Calculated properties

## F₃Pb, (001)-oriented film, approx. thickness 9 Å, Cl instead of the outermost F
MVS results
ionization potential (IP): 8.05 eV